SrHgCd (space group P-6m2)
functional: DFT-r2SCAN
5d orbital population per Hg atom (occupied states): 10
mercury 5d band centre (filled states only, Fermi level at zero): -7.49 eV
4d orbital population per Cd atom (occupied states): 10
cadmium 4d band centre (filled states only, Fermi level at zero): -9.17 eV

Y$_2$WO$_{10}$Te$_2$ (space group C2/c)
functional: DFT-r2SCAN
4d orbital population per Y atom (occupied states): 1.1
band center ε_4d − E$_{VBM}$ of occupied Y states: -3.29 eV
5d orbital population per W atom (occupied states): 3.1
band center ε_5d − E$_{VBM}$ of occupied W states: -4.32 eV
5s orbital population per Te atom (occupied states): 1.4
band center ε_5s − E$_{VBM}$ of occupied Te states: -7.94 eV

TlCsSiTe$_2$S (space group C2/m)
functional: r2SCAN+rVV10
5p orbital population per Cs atom (occupied states): 6.0
band center ε_5p − E$_{VBM}$ of occupied Cs states: -8.25 eV
6s orbital population per Tl atom (occupied states): 1.9
band center ε_6s − E$_{VBM}$ of occupied Tl states: -4.38 eV
6p orbital population per Tl atom (occupied states): 1.1
3p orbital population per Si atom (occupied states): 2.3

Cu$_5$Mn$_2$P$_4$O$_{18}$H$_2$ (space group P-1)
functional: r2SCAN+U
3d orbital population per Cu atom (occupied states): 9.2
band center ε_3d − E$_{VBM}$ of occupied Cu states: -3.69 eV
3d orbital population per Mn atom (occupied states): 5.2
band center ε_3d − E$_{VBM}$ of occupied Mn states: -1.94 eV
1s orbital population per H atom (occupied states): 0.3
band center ε_1s − E$_{VBM}$ of occupied H states: -6.91 eV

SrTl$_3$Cs$_3$I$_8$ (space group R-3m)
functional: r2SCAN+rVV10
5p orbital population per Cs atom (occupied states): 6.0
band center ε_5p − E$_{VBM}$ of occupied Cs states: -7.50 eV
6s orbital population per Tl atom (occupied states): 2.0
band center ε_6s − E$_{VBM}$ of occupied Tl states: -3.63 eV
6p orbital population per Tl atom (occupied states): 0.9
5p orbital population per I atom (occupied states): 5.6

Sn$_4$GaNi$_3$La$_2$ (space group P-4m2)
functional: DFT-r2SCAN
4s orbital population per Ga atom (occupied states): 1.1
gallium 4s band centre (filled states only, Fermi level at zero): -7.24 eV
4p orbital population per Ga atom (occupied states): 2.2
gallium 4p band centre (filled states only, Fermi level at zero): -3.95 eV
5s orbital population per Sn atom (occupied states): 1.3
tin 5s band centre (filled states only, Fermi level at zero): -7.84 eV

Ni$_3$ScSr$_2$As$_4$ (space group P-4m2)
functional: DFT-r2SCAN
3d orbital population per Sc atom (occupied states): 1.9
scandium 3d band centre (filled states only, Fermi level at zero): -2.16 eV
3d orbital population per Ni atom (occupied states): 8.9
nickel 3d band centre (filled states only, Fermi level at zero): -1.72 eV
4s orbital population per As atom (occupied states): 1.7
arsenic 4s band centre (filled states only, Fermi level at zero): -11.27 eV

C$_7$H$_{14}$Cl$_2$N$_4$O$_2$Zn (space group P-1)
functional: r2SCAN+rVV10
3d orbital population per Zn atom (occupied states): 10
band center ε_3d − E$_{VBM}$ of occupied Zn states: -5.22 eV
2p orbital population per C atom (occupied states): 2.6
band center ε_2p − E$_{VBM}$ of occupied C states: -5.49 eV
2p orbital population per O atom (occupied states): 4.3
band center ε_2p − E$_{VBM}$ of occupied O states: -4.58 eV

CuPt$_4$Y$_2$Ge$_3$ (space group P-4m2)
functional: DFT-r2SCAN
4s orbital population per Ge atom (occupied states): 1.4
germanium 4s band centre (filled states only, Fermi level at zero): -9.66 eV
4p orbital population per Ge atom (occupied states): 3.0
germanium 4p band centre (filled states only, Fermi level at zero): -4.13 eV

Al$_2$Ba$_3$S$_6$ (space group C2/c)
functional: r2SCAN+rVV10
5p orbital population per Ba atom (occupied states): 6.0
band center ε_5p − E$_{VBM}$ of occupied Ba states: -11.92 eV
3p orbital population per Al atom (occupied states): 1.7
3p orbital population per S atom (occupied states): 5.1
band center ε_3p − E$_{VBM}$ of occupied S states: -1.62 eV

Pt$_2$LaSr (space group Amm2)
functional: DFT-r2SCAN
5d orbital population per La atom (occupied states): 2.1
lanthanum 5d band centre (filled states only, Fermi level at zero): -2.87 eV
4f orbital population per La atom (occupied states): 0.2
lanthanum 4f band centre (filled states only, Fermi level at zero): -2.50 eV
5d orbital population per Pt atom (occupied states): 9.2
platinum 5d band centre (filled states only, Fermi level at zero): -3.07 eV

Rh$_6$Cr$_5$V (space group Immm)
functional: DFT-r2SCAN
3d orbital population per V atom (occupied states): 3.8
vanadium 3d band centre (filled states only, Fermi level at zero): -2.51 eV
3d orbital population per Cr atom (occupied states): 4.9
chromium 3d band centre (filled states only, Fermi level at zero): -1.99 eV
4d orbital population per Rh atom (occupied states): 8.3
rhodium 4d band centre (filled states only, Fermi level at zero): -2.98 eV

GaSn3 (space group Cmcm)
functional: DFT-r2SCAN
4s orbital population per Ga atom (occupied states): 1.3
gallium 4s band centre (filled states only, Fermi level at zero): -5.61 eV
4p orbital population per Ga atom (occupied states): 1.9
gallium 4p band centre (filled states only, Fermi level at zero): -4.19 eV
5s orbital population per Sn atom (occupied states): 1.6
tin 5s band centre (filled states only, Fermi level at zero): -6.61 eV

Ag$_3$Ba (space group Pmmn)
functional: DFT-r2SCAN
5p orbital population per Ba atom (occupied states): 6.0
barium 5p band centre (filled states only, Fermi level at zero): -14.30 eV
4d orbital population per Ag atom (occupied states): 9.9
silver 4d band centre (filled states only, Fermi level at zero): -4.87 eV

Ba2Pd3Ga5 (space group Ibam)
functional: DFT-r2SCAN
5p orbital population per Ba atom (occupied states): 5.9
barium 5p band centre (filled states only, Fermi level at zero): -13.30 eV
4d orbital population per Pd atom (occupied states): 9.3
palladium 4d band centre (filled states only, Fermi level at zero): -3.14 eV
4s orbital population per Ga atom (occupied states): 1.3
gallium 4s band centre (filled states only, Fermi level at zero): -6.05 eV

Al$_3$PdTa$_2$ (space group P6$_3$/mmc)
functional: DFT-r2SCAN
5d orbital population per Ta atom (occupied states): 4.1
tantalum 5d band centre (filled states only, Fermi level at zero): -1.90 eV
4d orbital population per Pd atom (occupied states): 9.2
palladium 4d band centre (filled states only, Fermi level at zero): -4.36 eV
3p orbital population per Al atom (occupied states): 2.3
aluminum 3p band centre (filled states only, Fermi level at zero): -3.84 eV

Au$_2$La$_5$Si$_2$ (space group Cmce)
functional: DFT-r2SCAN
3p orbital population per Si atom (occupied states): 2.9
silicon 3p band centre (filled states only, Fermi level at zero): -1.98 eV

InBi$_3$Se$_6$ (space group P2$_1$/m)
functional: r2SCAN+rVV10
6s orbital population per Bi atom (occupied states): 1.9
band center ε_6s − E$_{VBM}$ of occupied Bi states: -10.38 eV
6p orbital population per Bi atom (occupied states): 2.3
5s orbital population per In atom (occupied states): 1.0
band center ε_5s − E$_{VBM}$ of occupied In states: -6.15 eV
5p orbital population per In atom (occupied states): 1.6

Ru$_{10}$Mo$_3$Sc$_3$B$_4$ (space group Amm2)
functional: DFT-r2SCAN
3d orbital population per Sc atom (occupied states): 1.8
scandium 3d band centre (filled states only, Fermi level at zero): -2.22 eV
4d orbital population per Mo atom (occupied states): 5.0
molybdenum 4d band centre (filled states only, Fermi level at zero): -3.21 eV
4d orbital population per Ru atom (occupied states): 7.2
ruthenium 4d band centre (filled states only, Fermi level at zero): -2.84 eV

C$_{14}$H$_8$N$_2$O$_2$ (space group P2$_1$/c)
functional: r2SCAN+rVV10
2p orbital population per N atom (occupied states): 3.6
band center ε_2p − E$_{VBM}$ of occupied N states: -3.80 eV

YTi2Ge2 (space group I4/mmm)
functional: DFT-r2SCAN
4p orbital population per Ge atom (occupied states): 3.2
germanium 4p band centre (filled states only, Fermi level at zero): -2.89 eV

AuRbTe$_4$ (space group C2/c)
functional: r2SCAN+rVV10
5p orbital population per Te atom (occupied states): 4.3
band center ε_5p − E$_{VBM}$ of occupied Te states: -2.39 eV

Ga$_2$TlF$_9$ (space group P321)
functional: DFT-r2SCAN
4p orbital population per Ga atom (occupied states): 0.6
band center ε_4p − E$_{VBM}$ of occupied Ga states: -2.80 eV
2p orbital population per F atom (occupied states): 5.6
band center ε_2p − E$_{VBM}$ of occupied F states: -1.33 eV

BiZnMg$_{14}$ (space group P-6m2)
functional: DFT-r2SCAN
3d orbital population per Zn atom (occupied states): 10
zinc 3d band centre (filled states only, Fermi level at zero): -7.35 eV
6s orbital population per Bi atom (occupied states): 2.0
bismuth 6s band centre (filled states only, Fermi level at zero): -11.52 eV
6p orbital population per Bi atom (occupied states): 4.7
bismuth 6p band centre (filled states only, Fermi level at zero): -3.42 eV

Sc5Zr5Sb6 (space group Amm2)
functional: DFT-r2SCAN
3d orbital population per Sc atom (occupied states): 1.9
scandium 3d band centre (filled states only, Fermi level at zero): -1.66 eV
4d orbital population per Zr atom (occupied states): 3.3
zirconium 4d band centre (filled states only, Fermi level at zero): -1.96 eV
5s orbital population per Sb atom (occupied states): 1.5
antimony 5s band centre (filled states only, Fermi level at zero): -10.29 eV

TiGa$_2$O$_5$ (space group Cmcm)
functional: DFT-r2SCAN
4s orbital population per Ga atom (occupied states): 0.5
band center ε_4s − E$_{VBM}$ of occupied Ga states: -5.56 eV
4p orbital population per Ga atom (occupied states): 0.7
band center ε_4p − E$_{VBM}$ of occupied Ga states: -3.48 eV
3d orbital population per Ti atom (occupied states): 1.9
band center ε_3d − E$_{VBM}$ of occupied Ti states: -2.97 eV

BiNa$_2$CsCl$_6$ (space group R3)
functional: r2SCAN+rVV10
5p orbital population per Cs atom (occupied states): 6.0
band center ε_5p − E$_{VBM}$ of occupied Cs states: -6.08 eV
6s orbital population per Bi atom (occupied states): 2.0
band center ε_6s − E$_{VBM}$ of occupied Bi states: -8.64 eV
6p orbital population per Bi atom (occupied states): 1.8
3p orbital population per Cl atom (occupied states): 5.6

Ti3MoN4 (space group Pm-3m)
functional: DFT-r2SCAN
3d orbital population per Ti atom (occupied states): 2.5
titanium 3d band centre (filled states only, Fermi level at zero): -4.04 eV
4d orbital population per Mo atom (occupied states): 4.5
molybdenum 4d band centre (filled states only, Fermi level at zero): -4.25 eV
2p orbital population per N atom (occupied states): 4.2
nitrogen 2p band centre (filled states only, Fermi level at zero): -5.87 eV

GaAgBa (space group P2$_1$3)
functional: DFT-r2SCAN
5p orbital population per Ba atom (occupied states): 6.0
barium 5p band centre (filled states only, Fermi level at zero): -14.07 eV
4d orbital population per Ag atom (occupied states): 9.8
silver 4d band centre (filled states only, Fermi level at zero): -5.14 eV
4s orbital population per Ga atom (occupied states): 1.6
gallium 4s band centre (filled states only, Fermi level at zero): -6.01 eV

SbAs$_3$ (space group R3m)
functional: r2SCAN+rVV10
4p orbital population per As atom (occupied states): 3.3
arsenic 4p band centre (filled states only, Fermi level at zero): -4.00 eV

YPd4Au (space group F-43m)
functional: DFT-r2SCAN
4d orbital population per Y atom (occupied states): 1.9
yttrium 4d band centre (filled states only, Fermi level at zero): -2.47 eV
4d orbital population per Pd atom (occupied states): 9.3
palladium 4d band centre (filled states only, Fermi level at zero): -2.68 eV
5d orbital population per Au atom (occupied states): 9.7
gold 5d band centre (filled states only, Fermi level at zero): -3.76 eV

Rh2Zn2Ge (space group P4/mbm)
functional: DFT-r2SCAN
4p orbital population per Ge atom (occupied states): 2.9
germanium 4p band centre (filled states only, Fermi level at zero): -4.50 eV